Formula & Space group & Functional & e-ph coupling parameter in the presence of spin-orbit interaction \\
\hline
C15 HfW2 & Fd-3m & linear response in PBEsol, with spin-orbit coupling & 0.20 \\
PtAg3 & Pm-3m & linear response in PBEsol, with spin-orbit coupling & 0.13 \\
NiAs-type ScTe & P63/mmc & linear response in PBEsol, with spin-orbit coupling & 0.37 \\
pyrite-type AuSb2 & - & linear response in PBEsol, with spin-orbit coupling & 0.45 \\
ZrNbPt6 & P4/mmm & linear response in PBEsol, with spin-orbit coupling & 0.34 \\